{"compound": "interstitial H near the interface of SiO2 on Si0.75Ge0.25(110) strained to Si", "system": "8.5 Å into the Si0.75Ge0.25 from interface 2, bonded to 2 Si at charge +1, bonded to 1 Si at charge -1", "method": "HSE06", "remark": "one site in one model; this method missed its lab check", "Fermi level position above the Si0.75Ge0.25 VBM where the stable charge state changes between +1 and -1 [eV]": 0.47, "trap depth below the Si0.75Ge0.25 conduction band edge, +1/-1 transition [eV]": 0.42, "E(+1/-1) − E_V, with E_V of amorphous SiO2 [eV]": 4.32, "separation between the amorphous SiO2 conduction-band edge and the +1/-1 trap level, E_C − E_t [eV]": 3.15}